Simulation summary

- NaAgGa2Se4 [I-42m]: PBEsol E$_{form}$ -0.57 eV atom⁻¹
- C$_6$H$_5$FN$_2$S$_2$ [P2$_1$/c, monoclinic]: r2SCAN (remark: doubtful: it includes the strain energy of another functional's geometry) E$_{form}$ -0.07 eV atom⁻¹
- ZrSn$_2$Te$_6$ [P$\bar{3}$1c, trigonal]: rev-vdW-DF2 E$_{form}$ -0.32 eV atom⁻¹
- HfSnO4 [I-4m2]: LDA (remark: doubtful: it includes the strain energy of another functional's geometry) E$_{form}$ -2.96 eV atom⁻¹
- ZrTeSe$_4$ [C2/m, monoclinic]: MS2 (remark: doubtful: it includes the strain energy of another functional's geometry) E$_{form}$ -0.71 eV atom⁻¹
- Hf3Ti3CN2 [P31m]: r2SCAN E$_{form}$ -1.15 eV atom⁻¹
- WMoRu$_5$Ag [Amm2, orthorhombic]: PBEsol E$_{form}$ 0.12 eV atom⁻¹
- ordered Sr$_{0.5}$Ca$_{0.5}$SnO$_3$ [Pmn2$_1$, orthorhombic]: PBEsol E$_{form}$ -2.36 eV atom⁻¹
- Hf$_2$PdNiSi$_4$ [Pm, monoclinic]: LDA (remark: doubtful: it includes the strain energy of another functional's geometry) E$_{form}$ -0.49 eV atom⁻¹
- InNi$_5$ [P$\bar{6}$2m, hexagonal]: MS-PBEl (remark: doubtful: it includes the strain energy of another functional's geometry) E$_{form}$ 0.03 eV atom⁻¹
- ordered PbCdS$_{0.5}$Se$_{1.5}$ [Cm, monoclinic]: LDA (remark: doubtful: it includes the strain energy of another functional's geometry) E$_{form}$ -0.57 eV atom⁻¹
- TiTaCr$_4$ [F$\bar{4}$3m, cubic]: HSE06 (remark: doubtful: it includes the strain energy of another functional's geometry) E$_{form}$ 0.61 eV atom⁻¹
- Ga3Al2N3P2 [Cm]: PBEsol E$_{form}$ -0.58 eV atom⁻¹
- Mn$_2$Ag$_3$Al [P4mm, tetragonal]: mBEEF (remark: doubtful: it includes the strain energy of another functional's geometry) E$_{form}$ -0.03 eV atom⁻¹
- TaAsS [Immm, orthorhombic]: RPA@r2SCAN E$_{form}$ -0.76 eV atom⁻¹
- Au₂ZnGeS₂Se₂ [Fmm2]: PBEsol E$_{form}$ -0.19 eV atom⁻¹